## Sr4O2(SO4)S (P1)
DFT (r2SCAN) results
ρ: 3.91 g/cm³
energy relative to the most stable decomposition products: 112 meV/atom
cohesive energy per atom: 5.01 eV atom⁻¹

## Ga₂S₂Th₃ (No. 71)
DFT (r2SCAN) results
ρ: 8.40 g/cm³
energy relative to the most stable decomposition products: 286 meV/atom
cohesive energy per atom: 5.40 eV atom⁻¹
D(EF): 0.56 per eV per atom

## AlMo2N5 (P63/mmc)
DFT (r2SCAN) results
ρ: 5.06 g/cm³
energy relative to the most stable decomposition products: 421 meV/atom
cohesive energy per atom: 5.17 eV atom⁻¹
D(EF): 0.42 per eV per atom

## Ti3N2 (Cmc21), no spin
DFT (r2SCAN) results
ρ: 5.10 g/cm³
cohesive energy per atom: 6.39 eV atom⁻¹
D(EF): 0.295 per eV per atom